Simulation summary

crystal, symmetry, system, functional, result, measured
Zn2InOF5, Cmmm, -, r2SCAN+rVV10, crystal density 5.43 g/cc; formation energy ΔEcp relative to the most competing phases 43 meV atom⁻¹; energy of cohesion 3.97 eV/atom, -
ordered In₀.₅Ga₀.₁₂₅Al₀.₃₇₅TeI₀.₅Br₀.₅, P3m1, -, r2SCAN+rVV10, crystal density 4.74 g/cc; formation energy ΔEcp relative to the most competing phases 32 meV atom⁻¹; energy of cohesion 3.01 eV/atom, -
TaAlSi, Cmcm, -, r2SCAN+D4, crystal density 8.61 g/cc; formation energy ΔEcp relative to the most competing phases 96 meV atom⁻¹; DOS(EF) 0.20 per eV per atom, -
ZnScGaS4, I-4, -, r2SCAN, crystal density 3.21 g/cc; formation energy ΔEcp relative to the most competing phases 150 meV atom⁻¹; energy of cohesion 4.10 eV/atom, -
Re₂C, P6₃/mmc, -, r2SCAN, crystal density 18.48 g/cc; formation energy ΔEcp relative to the most competing phases -30 meV atom⁻¹; energy of cohesion 7.65 eV/atom; DOS(EF) 0.24 per eV per atom, -
ScMgCu₂, Fm-3m, -, r2SCAN, crystal density 5.11 g/cc; formation energy ΔEcp relative to the most competing phases 7 meV atom⁻¹; energy of cohesion 3.58 eV/atom; DOS(EF) 0.59 per eV per atom, -
BeSnP₂, Pna2₁, -, r2SCAN, crystal density 3.97 g/cc; formation energy ΔEcp relative to the most competing phases 12 meV atom⁻¹; energy of cohesion 3.75 eV/atom, -
Sc₂HfAu₃, Cmmm, no spin, r2SCAN, crystal density 12.24 g/cc; energy of cohesion 4.82 eV/atom; DOS(EF) 0.777 per eV per atom, -
CuSi₂BS₆, I-42d, -, r2SCAN, crystal density 2.95 g/cc; formation energy ΔEcp relative to the most competing phases 34 meV atom⁻¹; energy of cohesion 4.32 eV/atom, -
Ta₄C₃SCl, R3m, -, PBEsol, crystal density 11.16 g/cc; formation energy ΔEcp relative to the most competing phases 34 meV atom⁻¹; DOS(EF) 0.21 per eV per atom, -
Sm₃O₃(PO₄), C2/m, -, r2SCAN, crystal density 6.11 g/cc; formation energy ΔEcp relative to the most competing phases -24 meV atom⁻¹, -
Pt₄IrSe₄, P2₁/c, -, r2SCAN, crystal density 12.73 g/cc; formation energy ΔEcp relative to the most competing phases 94 meV atom⁻¹; energy of cohesion 4.70 eV/atom; DOS(EF) 0.45 per eV per atom, -
KSnSb, P6₃mc, -, r2SCAN, crystal density 4.17 g/cc; formation energy ΔEcp relative to the most competing phases 26 meV atom⁻¹; energy of cohesion 2.63 eV/atom, -
AlSi₃O₂N₄H, Amm2, -, r2SCAN, crystal density 3.04 g/cc; energy of cohesion 5.71 eV/atom, -
CsCuAuNbTe₄, Pna2₁, -, r2SCAN+rVV10, crystal density 6.33 g/cc; formation energy ΔEcp relative to the most competing phases -3 meV atom⁻¹; energy of cohesion 3.76 eV/atom, -
TaC, P6₃/mmc, -, vdW-DF-cx, crystal density 14.43 g/cc; formation energy ΔEcp relative to the most competing phases 21 meV atom⁻¹; DOS(EF) 0.27 per eV per atom, TaC (Fm-3m): density = 14.48 g/cm³ (theoretical (fully dense))